D03 GaFe$_{3}$ was studied in HSE06+D3, where its magnetic moment equals 2.19 Bohr magnetons per atom.

Within B3LYP, Fe$_{5}$Y$_{3}$O$_{12}$ [#230] is found to have a magnetic moment of 0.25 Bohr magnetons per atom. In experiments on Fe5Y3O12 (Ia-3d), the saturation moment per atom is 0.25 μB (garnet, approximate value).

Within vdW-DF-cx, rutile MnF2 [P42/mnm] (remark: in its own antiferromagnetic order) is found to have a magnetic moment of 0.00 Bohr magnetons per atom.

cubic elpasolite MnKCs$_{2}$F$_{6}$ was studied in DFT (LDA), where its magnetic moment equals 0.40 Bohr magnetons per atom.

Within DFT (LDA), FeGdO3 [Pnma] is found to have a magnetic moment of 0.20 Bohr magnetons per atom. As measured, it has a saturation moment per atom of 0.0098 μB (orthoferrite, in a saturating field, weak ferromagnetic moment of canted antiferromagnet).

Within RPBE, Heusler AlVMn$_{2}$ [#225] is found to have a magnetic moment of 0.50 Bohr magnetons per atom. In the lab, it shows a saturation moment per atom of 0.455 μB (L2_1).

perovskite ScGdO$_{3}$ was studied in DFT-PBEsol (remark: in its own antiferromagnetic order), where its magnetic moment equals 0.00 Bohr magnetons per atom.

Within SCAN, lacunar spinel V$_{4}$AlS$_{8}$ [#216] is found to have a magnetic moment of 0.38 Bohr magnetons per atom.

Within r2SCAN+rVV10, NiSO$_{4}$ [#63] (remark: in its own antiferromagnetic order) is found to have a magnetic moment of 0.00 Bohr magnetons per atom.

cubic perovskite MnTlCl$_{3}$ was studied in PBE+U (remark: in its own antiferromagnetic order), where its magnetic moment equals 0.00 Bohr magnetons per atom.

B20 FeSi was studied in optB86b-vdW, where its magnetic moment equals 0.00 Bohr magnetons per atom. In experiments on FeSi (phase not stated), the saturation moment per atom is 0.1 μB (5 K, disordered alloy, per Fe atom, magnetisation measurements).

Within SCAN, AlB2-type MnB2 [P6/mmm] (remark: in its own antiferromagnetic order) is found to have a magnetic moment of 0.00 Bohr magnetons per atom. In the lab, it shows a saturation moment per atom of 0.0833 μB (AlB2 type, bulk magnetic measurements).